Simulation summary

Compound	System	Functional	Remark	Result
amorphous phase of In-Ga-Zn-O with 2:1:2 cation stoichiometry	In atom (bonded to 5 O; 2.78 Å from the defect) at an O vacancy holding one H (charge +1; as H on metal; the missing O was bonded to 1 In and 3 Zn; nearest metals Zn at 1.9 Å, Zn at 2.3 Å, Zn at 2.5 Å, In at 2.8 Å and Zn at 3.8 Å)	HSE06 on r2SCAN geometries	such values missed their lab check, which had only other elements; a learned potential made the glass; the sign means little, as η is near 1	C_Q(¹¹⁵In) 349 MHz
HN(CH3)2 adsorbate on Al/Cu-terminated η2-CuAl(001) slab (axes b < c < a)	-	r2SCAN+rVV10//rev-vdW-DF2	the same calculation in rev-vdW-DF2 missed its lab check on binding energies	free energy of adsorption with harmonic vibrational contributions at 200 °C and 10 Pa -0.22 eV; free energy of adsorption with harmonic vibrational contributions at 300 °C and 10 Pa 0.04 eV; free energy of adsorption with harmonic vibrational contributions at 400 °C and 10 Pa 0.29 eV
an antiparallel bilayer of CdI2-type ZnBr2 on ZrSe2 in AbC AcB stacking	sites lettered from the bottom, anions in capitals, strained to a common lattice	HSE06 on r2SCAN+rVV10 geometries	not checked against measurements	calculated E_gap 1.1 eV
Si2Cl6* → SiCl2SiCl3* + Cl* step on Si-terminated t-MoSi2(112) at a (CH3)3CN precoverage of 2.4 nm⁻²	A = 1.65 nm²	harmonic transition-state theory on RPBE//rev-vdW-DF2	the barrier may be too low, as DFT didn't follow the whole path; may be too fast, as any rise to the separated fragments isn't counted; the reactant is unbound in this method, so this means little	lg(k_fwd/s⁻¹) at 200 °C 4.5; lg(k_fwd/s⁻¹) at 300 °C 6.0; lg(k_fwd/s⁻¹) at 400 °C 7.1
(2×1)-reconstructed diamond(100), dimer atoms each terminated by one H	etch step (*C)2(*CH)CH + CH3(g) → (*C)2(*CH)C• + CH4(g) (CH3• taking H), in-plane cell area of 1.01 nm²	transition-state theory on rev-vdW-DF2//r2SCAN+rVV10	r2SCAN+rVV10 missed its lab check on barriers; semilocal DFT tends to lower or remove radicals' barriers	log10 of the rate of passage through the TS in s⁻¹ per free site from the gas-phase reactant at 1 Torr and 25 °C 1.2; log10 of the rate of passage through the TS in s⁻¹ per free site from the gas-phase reactant at 1 Torr and 250 °C 2.3; log10 of the rate of passage through the TS in s⁻¹ per free site from the gas-phase reactant at 1 Torr and 600 °C 3.0; log₁₀ of the surface reaction rate constant k (s⁻¹) from the adsorbed state at 25 °C 7.1
F-exchanged OH,H-co-terminated Ge(100)-(2×1) (one OH and one H per dimer, every OH on the same side of the row) with 2.3 OH per nm² converted to F	removal of one surface atom as GeF2(g), cell area 1.28 nm²	RPBE//r2SCAN+rVV10	not checked against measurements; an upper bound	energy required for removal at the least strongly held site found, any ligands being taken from the surface 2.28 eV
excess Zn atom in non-crystalline Ta50N32O18	atom relaxed after insertion at the largest voids, unweighted mean over sites	PBEsol on r2SCAN geometries	the same calculation in r2SCAN missed its lab check; a learned potential made the glass; the glass settled further at some sites; single hops understate the barrier to diffusion	minimum single-hop barrier 0.82 eV; E_sol(TS) of the lowest-barrier hop, ref. bulk Zn 1.75 eV
fluorine-terminated m-ZrO2(-111) with a F surface density of 18.0 nm⁻²	reaction Zr(CH3COO)2* + F* + CH3COOH(g) → Zr(CH3COO)3* + HF(g) at a top Zr atom (originally bonded to 6 F; already out on the surface, 6.4 Å from its lattice site), for a reconstructed variant of the surface, lateral cell area 1.33 nm²	rev-vdW-DF2//r2SCAN+rVV10	not checked against measurements; includes a rearrangement of the surface; the surface has many rebuilt forms, and lower ones may exist; the surface is metastable, as it has a lower form	ligand uptake energy (negative = exothermic) -0.50 eV